DFT results

Formula; Case; Method; Remark; Average reaction energy per molecule [eV]; Reaction energy of re-inserting the least stable molecule into the layer [eV]
amorphous Al2O3 with 7.2×10¹⁴ OH/cm²; full inhibitor layer of phenol (bound by phenol + OH* → C6H5O* + H2O), 1.11 nm² supercell, coverage of 3.6 molecules/nm²; rev-vdW-DF2//r²SCAN+rVV10; "r2SCAN+rVV10 missed its lab check on layers' densities and losses; one patch of a glass that a learned potential made; the slab has a lower form"; -0.35; -0.31
clean (110) facet of Mo; full inhibitor layer of thiophene (bound by thiophene → C4H4S*), 1.54 nm² supercell, coverage of 2.6 molecules/nm²; RPBE//r²SCAN+rVV10; "r2SCAN+rVV10 missed its lab check on layers' densities and losses; a denser layer of further products may form"; -2.43; -2.29
clean (110) facet of W; full inhibitor layer of methanethiol (bound by MeSH → CH3S* + ½ H2), 1.48 nm² supercell, coverage of 8.1 molecules/nm²; r²SCAN+rVV10; "this method missed its lab check on layers' densities and losses; its electronic state is in doubt"; -2.03; -0.97
amorphous HfO2 with 6.7×10¹⁴ OH/cm²; full inhibitor layer of (diethylamino)trimethylsilane (bound by SiMe3(NEt2) + H* → SiC3H9* + C4H11N), 1.19 nm² supercell, coverage of 2.5 molecules/nm²; optB88-vdW//r²SCAN+rVV10; "r2SCAN+rVV10 missed its lab check on layers' densities and losses; one patch of a glass that a learned potential made"; -1.01; -0.85